{"formula": "clean W(110)", "case": "surface W atom (bonded to 10 W, and to As of the adsorbate; 0.1 Å above the adsorbate-free surface's top heavy atom) beside reacted AsH3 (split into As (on W) and 3 × H (on W)), coverage 0.88 per nm²", "xc": "r²SCAN+rVV10", "remark": "other products may be lower", "shortest bond length W-W [Å]": 2.71, "longest bond length W-W [Å]": 3.20, "bond length W-As (to the adsorbate) [Å]": 2.90}